First-principles data

## 6-layer stack of BN in Ab Ca Ab Bc Ca Ab stacking, site order: bottom to top, uppercase = anion
rev-vdW-DF2 results
remark: not checked against measurements
difference in mean electrostatic potential at the atomic sites (layer 2 minus layer 1, counted from the bottom): -102.9 mV
difference in mean electrostatic potential at the atomic sites (layer 3 minus layer 2, counted from the bottom): 138.0 mV
difference in mean electrostatic potential at the atomic sites (layer 4 minus layer 3, counted from the bottom): 141.9 mV
difference in mean electrostatic potential at the atomic sites (layer 5 minus layer 4, counted from the bottom): 140.0 mV
difference in mean electrostatic potential at the atomic sites (layer 6 minus layer 5, counted from the bottom): 108.0 mV